optB88-vdW//r²SCAN+rVV10 gives the reaction [C4H9S]* + HfCp2Cl2 → Cl* + [C4H9S]Hf(C5H5)2Cl (HfCp2Cl2 = dichlorobis(cyclopentadienyl)hafnium) at a full inhibitor layer of butanethiol (bound by BuSH → C4H9S* + ½ H2; 5.7 per nm²) on bare Ru(0001) (1.57 nm² cell) (remark: not checked against measurements; from a constrained structure, not a true saddle) a transition-state level, with the zero of energy at the separated reactants of 7.06 eV and a surface reaction barrier starting from the adsorbed state of 7.77 eV.

ωB97M-V//r²SCAN+rVV10 gives the reaction O-H* + MoO2Cl2 → O-MoO2Cl* + HCl at a full inhibitor layer of acetylacetone (enol) (bound by Hacac + OH* → C5H7O2* + H2O; 0.7 per nm²) on methylated amorphous SiO2 (a model of SiOCH), with 2.8 Si-CH3 and 1.4 OH per nm² (1.45 nm² cell) (remark: not checked against measurements; one patch of a glass that a learned potential made; the slab may have a lower form) a transition-state level, with the zero of energy at the separated reactants of 1.36 eV, a surface reaction barrier starting from the adsorbed state of 1.87 eV, an E(adsorbed products) − E(separated reactants) of 0.27 eV and an energy of the separated products relative to the separated reactants of 0.68 eV.